Computed values

With the study of a defect (r2SCAN+rVV10, against HSE06's band edges), we obtain for an aluminum interstitial in rhombohedral Bi2GeS4 (R-3m) an E_form (mid-gap Fermi level, growth conditions favoring the defect) of -0.60 eV and a formation energy of the interstitial with the Fermi level at midgap, referenced to the pure element of -2.89 eV. With the study of a defect (r2SCAN, against HSE06's band edges, with one trapped carrier's self-interaction removed), we obtain for a lead dopant on a tin site in orthorhombic Ti7Sn3O20 (Cmmm) an E_form (mid-gap Fermi level, growth conditions favoring the defect) of 1.30 eV. With the study of a defect (r2SCAN, against HSE06's band edges), we obtain for a boron dopant on a silicon site in tetragonal CaSiP2 (P41212) an E_form (mid-gap Fermi level, growth conditions favoring the defect) of 1.82 eV. Calculations on a carbon interstitial in monoclinic ordered Sn0.5Ge0.5Te (Pm) with the study of a defect (r2SCAN+rVV10, against HSE06's band edges) yield an E_form (mid-gap Fermi level, growth conditions favoring the defect) of 2.45 eV and a formation energy of the interstitial with the Fermi level at midgap, referenced to the pure element of 2.45 eV. With the study of a defect (r2SCAN, against HSE06's band edges), we obtain for a vanadium dopant on a germanium site in tetragonal magnesium germanium diphosphide (MgGeP2) (I-42d) an E_form (mid-gap Fermi level, growth conditions favoring the defect) of 1.65 eV. With the study of a defect (r2SCAN, against HSE06's band edges), we obtain for a sulfur interstitial in orthorhombic bismuth orthoniobate (BiNbO4) (Pnna) an E_form (mid-gap Fermi level, growth conditions favoring the defect) of 1.83 eV and a formation energy of the interstitial with the Fermi level at midgap, referenced to the pure element of 1.67 eV. With the study of a defect (r2SCAN, against HSE06's band edges), we obtain for interstitial Ni in AgCuHgSiSe4 (I-4) an E_form (mid-gap Fermi level, growth conditions favoring the defect) of 1.15 eV. Calculations on a vanadium dopant on a silicon site in 6H-carborundum (P63mc) with the study of a defect (r2SCAN, against HSE06's band edges) yield an E_form (mid-gap Fermi level, growth conditions favoring the defect) of 2.71 eV.